With r²SCAN ΔSCF, we obtain for the complex formed by sulfur replacing arsenic and hydrogen at an interstitial site in GaAs (charge 0, atom: S with 3 Ga at 2.39 Å, part of the defect) (remark: such values missed their lab check, which had only other elements; one k-point can split like atoms by about 0.3 eV) a core-level S 2p binding-energy shift (relative to S on As's site at charge +1) of -0.72 eV, an initial-state part of the S 2p shift (relative to S on As's site at charge +1) of -0.85 eV and a final-state (screening) part of the S 2p shift (relative to S on As's site at charge +1) of 0.13 eV.
Calculations on an O atom (bonded to 2 Ga and 2 Zn; to 1 Ga and 2 Zn without the defect; 3.28 Å from the defect) at interstitial H (charge +1; as a hydroxyl; nearest metals Ga at 2.4 Å, Ga at 2.4 Å, Ga at 2.6 Å, Zn at 2.7 Å and Zn at 3.1 Å) in amorphous Ga-Zn-O with Ga:Zn = 5:1 with r2SCAN meta-GGA (remark: such values missed their lab check; a learned potential made the glass) yield a quadrupole coupling C_Q of ¹⁷O of 2.33 MHz and a field-gradient asymmetry η of 0.68.
With rev-vdW-DF2, we obtain for adsorbed Al(CH3)2Cl on an Al3Sc(111) surface terminated by aluminum and scandium and already carrying 2.5 acetylacetonate ligands per square nanometer (2.03 nm² cell, acac: acetylacetonate) (remark: this method missed its lab check on clean surfaces) an adsorption energy (negative if bound) of -1.34 eV.
With r²SCAN on HSE06 geometries, we obtain for rhodium replacing silicon in beta-Si3N4 [P6_3/m] (charge -2, spin 3/2, about Cs symmetry, nucleus: N with 2 Si at 1.65 Å and 1 Rh at 2.07 Å, 2.07 Å from the atom with the most spin) (remark: in a test radical the isotropic part was over 25% off the all-electron value) an isotropic ¹⁴N hyperfine coupling a of 13.6 MHz and an axial ¹⁴N hyperfine coupling b (A∥ = a + 2b) of 1.18 MHz.
Calculations on an O atom (in C9H21O3Ti; bonded to C and Ti, and to Hf of the surface) of the adsorbed product of the step O-H* + Ti(OiPr)4 → O-Ti(OiPr)3* + iPrOH on am-HfO2 with a surface OH concentration of 6.7 per nm² (coverage 0.84 per nm²) with r²SCAN ΔSCF on r²SCAN+rVV10 geometries (remark: its lab check passed, but had no case like this; one small patch, and a learned potential made the glass; the product may have lower forms) yield a core-level O 1s binding energy (from the vacuum level of the adsorbate-free surface, calibrated to one measured line) of 535.52 eV, a core-level O 1s binding-energy shift (relative to the substrate's own line) of 1.18 eV, an initial-state part of the O 1s shift (relative to the substrate's own line) of 0.67 eV and a final-state (screening) part of the O 1s shift (relative to the substrate's own line) of 0.51 eV.
With ωB97X-D3(BJ), we obtain for the product complex of the gas-phase reaction Si(CH3)2(N(CH3)2)2 + Si(OH)3(Si(OH)3) → Si(CH3)2(N(CH3)2)(Si(OH)3) + Si(OH)3(N(CH3)2) (singlet; second reactant: a molecular model of an oxygen vacancy, which is an Si-Si bond; surface modeled: silica) an entropy at 298 K and 1 bar relative to the separated reactants of -208.9 J/(mol K), a N-H distance (additional bond between the two reactants) of 1.74 Å, a N-H Mayer bond order (additional bond between the two reactants) of 0.13 and a total Hirshfeld charge on the first reactant's atoms of 0.12 e.
With HSE06 hybrid DFT, we obtain for a V_N–Cl complex near the Si(001)/Si3N4 interface (0.1 Å into the Si from interface 1) (remark: one site in one model; the defect moves or rebonds away from this site; includes a wider rearrangement of the stack; not checked against measurements) a passivation reaction energy (negative if exothermic) exchanging atoms with Cl2 molecules (Fermi level at mid-gap of Si) of -2.43 eV and a passivation reaction energy (negative if exothermic) from HCl, releasing 1/2 H2 (Fermi level at mid-gap of Si) of -1.45 eV.
With ωB97M-V/SMD//B3LYP-D4, we obtain for the first intermediate in the aqueous cleavage of the Si-N bond of Si(NH2)3-NH2 (a cluster model of silicon nitride) by F⁻ (4 further explicit waters, etchant at 1 mol/L, associative path; at this point: adduct) a Si-N Wiberg bond order (bond to the leaving group) of 0.70, an intrinsic atomic orbital charge on the central Si of 1.75 e, an intrinsic atomic orbital charge on the leaving N of -1.00 e and a Si-F Wiberg bond order (new bond) of 0.42.
Calculations on Sr on Hf's site next to Ta on Hf's site in HfZrO4 [Pc] (an ordered alloy, in its lowest form at each charge) with HSE06 hybrid DFT (remark: the supercell may bias an open shell's anisotropy; not checked against measurements) yield a lowest principal value of the elastic dipole (positive if it expands the crystal) (charge -2, Fermi level at the valence band top) of 11.4 eV, a middle principal value of the elastic dipole (positive if it expands the crystal) (charge -2, Fermi level at the valence band top) of 19.4 eV and a highest principal value of the elastic dipole (positive if it expands the crystal) (charge -2, Fermi level at the valence band top) of 24.1 eV.
Calculations on In(i) diffusion in θ-Al2O3 (path: the lowest for long-range travel along one line, charge +1) with HSE06 hybrid DFT (remark: a rival form or path lies close; not checked against measurements) yield a lowest principal value of the saddle's elastic dipole less the ground state's orientation average (positive if it expands the crystal) of -29.8 eV, a middle principal value of the saddle's elastic dipole less the ground state's orientation average (positive if it expands the crystal) of -6.2 eV and a highest principal value of the saddle's elastic dipole less the ground state's orientation average (positive if it expands the crystal) of 12.6 eV.
With r2SCAN meta-GGA, we obtain for the complex formed by nitrogen at an interstitial site and an aluminum-site vacancy in AuAl [P2_1/m] (vacancy on the 2e Al site whose nearest neighbor is Au at 2.59 Å, in a hole beside the vacant site, cell with β = 92°) (remark: only metastable, as the same atoms are lower as a pair) a relaxation volume (240-site supercell) of 5.1 Å³, a distance from the defect atom to the nearest Al atom of 1.82 Å, a distance from the N defect atom to the center of the vacant site of 3.73 Å and a Bader charge of the N defect atom of -2.17 e.
Calculations on an isolated V adatom on Cl-passivated Si(111) with one Cl per top-layer Si atom with DFT (PBEsol) (remark: the same calculation in r2SCAN+rVV10 missed its lab check on metal adatoms; the adatom is metastable, as it's lower once it enters or rearranges the surface) yield an adsorption energy from the free atom (negative if bound) of -3.972 eV.
Calculations on As_Al near the Al2O3/In0.5Ga0.5As(001) heterointerface on the cation-terminated face (2.1 Å into the amorphous Al2O3 from interface 1, the upper cation-terminated (001) face of In0.5Ga0.5As against Al2O3, at a site bonded to 6 O, Fermi level at the VBM of In0.5Ga0.5As, against grey As and fcc Al) with HSE06 hybrid DFT (remark: one site in one model; a hybrid's energy for a metal is a doubtful reference; not checked against measurements) yield a formation energy (charge +2) of 5.86 eV and a formation energy (charge +1) of 6.57 eV.
Calculations on a Ga atom (with a share of the trapped electrons; neighbours O at 1.88, 1.89 and 1.92 Å; nearest metal Zn at 2.35 Å; 3.81 Å from the defect) at interstitial H (charge -1; as a hydroxyl; nearest metals Ga at 2.2 Å, Zn at 2.4 Å, Zn at 2.5 Å, Ga at 2.5 Å and Zn at 2.6 Å) in amorphous 1:2:1 indium-gallium-zinc oxide with r²SCAN ΔSCF (remark: not checked against measurements; a learned potential made the glass; metals trap two of the electrons, and in HSE06 such forms are almost never as stable as charge +1; includes a lasting rearrangement of the glass; without the cell's charged background, about 0.2 eV higher per unit of positive charge) yield a core-level Ga 2p binding-energy shift (relative to its element's mean in the defect-free film) of -1.13 eV.
With rev-vdW-DF2, we obtain for the band of the Si-O stretch of OH bonded to Si (mixed with the bend of OH bonded to Si; motion of the slab's own bonds; 5 modes per cell) at the reacting site after the step Ta-O-H* + HfCl4 → Ta-O-HfCl3* + HCl (earlier: TaCl5 binds at O-H and loses Cl as HCl, then H2O replaces the grafted group's Cl with OH, releasing HCl (four times)) on hydroxylated α-cristobalite SiO2(101) (single silanols, 4.9 OH/nm²) (1.6 nm² cell) (remark: such values missed their lab check in r2SCAN+rVV10; the product may have lower forms) a harmonic wavenumber (intensity-weighted mean) of 910 cm-1.
With transition-state theory with Eckart tunneling on ωB97M-V//ωB97X-D3(BJ), we obtain for the gas-phase protolysis Al(CH3)2Cl + CH3SH → Al(CH3S)(CH3)Cl + CH4 (remark: this method missed its lab check on rates) a log10 of the reaction probability per collision (100 °C, high-pressure limit) of -8.8, a log10 of the reaction probability per collision (200 °C, high-pressure limit) of -8.1, a log10 of the reaction probability per collision (300 °C, high-pressure limit) of -7.6 and a log10 of the reaction probability per collision (400 °C, high-pressure limit) of -7.3.
With r²SCAN+rVV10//rev-vdW-DF2, we obtain for H abstraction from CH3OH* forming CH3O* and H* on Mo(110) functionalized with 2.3 acac per nm² (1.75 nm² cell, acac: acetylacetonate) (remark: the same calculation in rev-vdW-DF2 missed its lab check on clean surfaces' barriers; the layer has a lower arrangement that the search missed; the barrier may be too high, as the path starts above the reactants' lowest state) an activation barrier from the adsorbed reactant of 0.59 eV and a reverse activation barrier from the separately adsorbed products of 2.14 eV.
With LAK on r²SCAN geometries, we obtain for an O atom (bonded to 1 Ga and 3 Zn; 3.79 Å from the defect) at an O vacancy (charge +2; the missing O was bonded to 1 Ga and 3 Zn; nearest metals Zn at 2.1 Å, Zn at 2.3 Å, Zn at 2.5 Å, Ga at 3.1 Å and Zn at 3.3 Å) in amorphous Ga-Zn-O with Ga:Zn = 1:2 (remark: such values missed their lab check; a learned potential made the glass; includes a lasting rearrangement of the glass) a quadrupole coupling C_Q of ¹⁷O of -2.30 MHz.
Calculations on an O atom (neighbours In at 2.07 Å (which has 5 O), In at 2.12 Å (5 O), In at 2.17 Å (6 O), In at 2.29 Å (5 O); 2.72 Å from the defect) at interstitial H (charge -1; as H on metal; nearest metals In at 1.7 Å, In at 3.1 Å, In at 3.1 Å, In at 3.2 Å and In at 3.5 Å) in a-In2O3 with r2SCAN meta-GGA (remark: not checked against measurements; a learned potential made the glass; usually not the lowest form at this charge; includes a lasting rearrangement of the glass; without the cell's charged background, about 0.2 eV higher per unit of positive charge; with the core hole its sign may differ) yield an initial-state O 1s binding-energy shift (relative to its element's mean in the defect-free film) of -0.34 eV and an initial-state O 1s binding-energy shift (relative to the same atom without the defect) of -0.42 eV.
Calculations on a Ga atom (bonded to 4 O; 3.97 Å from the defect) at an O vacancy (charge 0; the missing O was bonded to 1 Ga and 2 Zn; nearest metals Ga at 1.4 Å, Zn at 1.5 Å, Zn at 1.8 Å, Ga at 3.3 Å and Ga at 3.4 Å) in amorphous Ga-Zn-O with Ga:Zn = 1:1 with HSE06 on r²SCAN geometries (remark: such values missed their lab check; a learned potential made the glass; the sign means little, as η is near 1) yield a quadrupole coupling C_Q of ⁷¹Ga of 13.5 MHz.
With r²SCAN+rVV10, we obtain for the etch step (*Si)SiH3 → *SiH + SiH2(g) (SiH2 leaving; once the site has reacted with 2 H2) on Si0.5Ge0.5(100)-(2×1):H (one H per dimer atom) (at the Si that starts bonded to H at 1.48, H at 1.49, H at 1.49 and Si at 2.35 Å, whose 1.48 Å bond breaks, whose 2.35 Å bond breaks, 1.22 nm² cell) (remark: this method missed its lab check on desorption; may include the relief of strain in an etched pit; one random arrangement of the alloy) a reaction energy (to the separated products) of 2.84 eV.
With r2SCAN meta-GGA, we obtain for one impact of a neutral 50 eV Ar atom on AlN(0001) with NH2 on three in four of the top Al atoms and NH3 on the rest (incident along the normal, on a line that passes 0.88 Å from H 0.5 Å above the top and 0.77 Å from H 0.3 Å above the top, slab at 0 K, at the moment of the greatest force on the projectile) (remark: not checked against measurements; one trajectory, not a mean) a potential energy (relative to the slab at rest and the projectile far away) of 13.66 eV.
Calculations on the loss of one F atom from adsorbed IrF6 to the Ir(211) surface, leaving IrF5* and F*, at an oxygen precoverage of 7.3 atoms per nm² (1.09 nm² cell) with rev-vdW-DF2 (remark: this method missed its lab check on clean surfaces' barriers; the layer rearranges into a higher form than its reference, and a lower one may exist) yield an activation barrier from the adsorbed reactant of 0.91 eV.
With transition-state theory on RPBE with r²SCAN+rVV10's prefactor, we obtain for an isolated Ga adatom on Pt(100) (remark: the same calculation in r2SCAN+rVV10 missed its lab check on barriers) a rate per path of hopping in the easiest direction (25 °C) of 0.13 s⁻¹, a rate per path of hopping in the easiest direction (100 °C) of 75 s⁻¹, a rate per path of hopping in the easiest direction (250 °C) of 100000 s⁻¹ and a rate per path of hopping in the easiest direction (400 °C) of 5.5e+06 s⁻¹.
With r²SCAN+rVV10 + transition-state theory with a kT/h prefactor, we obtain for a regular Si-O bond near the interface of SiO2 on Si0.5Ge0.5(001) strained to Si (0.6 Å into the Si0.5Ge0.5 from interface 1, total charge 0, reaction: Si-O + H2O → Si-OH + H-O) (remark: one path at one site in one model; not checked against measurements) a log10 of the zero-point-corrected forward rate per second (at 125 °C) of -5.8, a log10 of the zero-point-corrected forward rate per second (at 400 °C) of 2.1, a log10 of the zero-point-corrected reverse rate per second (at 125 °C) of 7.6 and a log10 of the zero-point-corrected reverse rate per second (at 400 °C) of 10.0.
With ωB97M-V/SMD//B3LYP-D4, we obtain for Si–Ge oxidation by HO2⁻(aq) in SiGe modeled as the Si(GeH3)(OH)F-GeH3 cluster (3 further explicit waters, etchant at 1 mol/L, multistep oxidation) (remark: this method missed its lab check) an electronic energy of the product complex relative to the separated reactants of -550.4 kJ/mol.
Calculations on the reaction 5 TiCpCl3(g) + 7 SiH3N(CH3)2(g) → Ti5Si3(s) + 4 cyclo[CH(SiH3)CHCHCHCH](g) + CpH(g) + 7 CH3NCH2(g) + 15 HCl(g) with RPBE//rev-vdW-DF2 (remark: this method missed its lab check, putting depositions too far uphill) yield an electronic reaction energy of 24.99 eV, a reaction free energy with each gas at 1 bar (200 °C) of 13.68 eV, a reaction free energy with each gas at 1 bar (300 °C) of 11.64 eV and a reaction free energy with each gas at 1 bar (400 °C) of 9.59 eV.
With r²SCAN+rVV10, we obtain for the etch step *NH + HI(g) → I (on 1 Ga) + *NH-H (HI splitting its H-I bond) on GaN(10-10), with one F on each top Ga and one H on each top N (0.99 nm² cell) (remark: charges from the smooth valence density) a Bader charge of the reacting Ga atom at the transition state of 1.72 e, a Bader charge of the reacting N atom at the transition state of -1.54 e, a Bader charge of the reacting I atom at the transition state of -0.36 e and a Bader charge of the reacting H atom at the transition state of 0.33 e.
With HSE06 hybrid DFT, we obtain for bismuth replacing aluminum in Ga7AlAs8 [F-43m] (an ordered alloy, with the pure elements as reservoirs) (remark: not checked against measurements) a formation energy with Fermi level in mid gap of 2.98 eV, a most stable charge with Fermi level in mid gap of 1 e, a formation energy with Fermi level at valence band top (charge +2) of 1.82 eV, a formation energy with Fermi level at valence band top (charge +1) of 2.23 eV and a formation energy with Fermi level at valence band top (charge 0) of 3.15 eV.
Calculations on Si–Si bond scission by HF2⁻ in water for the silicon model cluster Si(OH)3–SiH2SiH3 (3 further explicit waters, etchant at 1 mol/L, associative path) with ωB97M-V/C-PCM//B3LYP-D4 (remark: this method missed its lab check) yield a Gibbs energy barrier at 25 °C (largest rise from the reactants or any minimum reached first) of 47.5 kJ/mol and a log10 of the Eyring rate per bond in s⁻¹ (25 °C, 1 mol/L of etchant) of 4.5.
Calculations on silver replacing magnesium in MgO (net spin 1 μB at charge 0 and 0 μB at charge -1) with r2SCAN meta-GGA (remark: such values missed their lab check) yield a relaxation energy (charge 0, from the geometry of charge -1) of 1.09 eV, a Huang Rhys factor (charge 0, from the geometry of charge -1) of 16, an effective phonon energy (charge 0, along the 0/-1 configuration coordinate) of 59 meV, a relaxation energy (charge -1, from the geometry of charge 0) of 1.23 eV, a Huang Rhys factor (charge -1, from the geometry of charge 0) of 18 and an effective phonon energy (charge -1, along the 0/-1 configuration coordinate) of 61 meV.
Calculations on Ru diffusion in bulk Rh with DFT (PBEsol) (remark: the same calculation in r2SCAN missed its lab check; not relaxed in its magnetic state) yield an activation energy including any defect formation of 4.44 eV.